[PBEsol] ε-Fe2N-type ditungsten carbide, point defect Ti_W, sublattice concentration 1/18: substitution energy = -1.82 eV
[PBEsol] CaMgNi2In4 (Amm2): DOS near E_F (about ±0.4 eV) = 0.432 states/eV per atom
[PBEsol] Ti7Sn4 (R-3m), (10-11) face, t_film = 9.5 Å: surface formation energy = 1.78 J m-2
[r2SCAN] NiAlP (F-43m): DOS near E_F (about ±0.2 eV) = 0.148 states/eV per atom
[PBEsol] VMo4 (C2/m): Debye temperature from elastic constants = 469.8 K
[MACE-MPA-0 (machine-learned potential)] Zr6NbC7 (R-3m), point defect Vac_Zr (q = 0) (site 1 of 3), pure-element reservoirs, 42-atom supercell (remark: doubtful: the cell's symmetry or starting geometry may have kept it from a lower structure): E_form = 7.82 eV
[AM05] Ti6Ir7Al16 (Fm-3m) (remark: doubtful: it includes the strain energy of another functional's geometry): E_form = -0.74 eV atom⁻¹
[LDA] Ir2NiO6 (P4_2/mnm): total magnetic moment per atom = 0.13 μB per atom
[r2SCAN] SrMg4 (I4/m), (0 0 1) face, t_film = 10.6 Å: surface formation energy = 0.59 J m-2
[rMS-RPBEl] NbW3Se5Te3 (P1), point defect S_Se (site 5 of 5), sublattice concentration 1/10: DOS near E_F (about ±0.4 eV) = 0.408 states/eV per atom
[PBEsol] La3Pd2Si2N3 (I4/mmm), (1 0 0) face, t_film = 5.8 Å: DOS near E_F (about ±0.2 eV) = 0.400 states/eV per atom
[r2SCAN] Cs2AgPbCl6 (I4/m), neutral Ag-on-Cl antisite, 40-atom cell, from the pure elements (remark: doubtful): E_form = 1.37 eV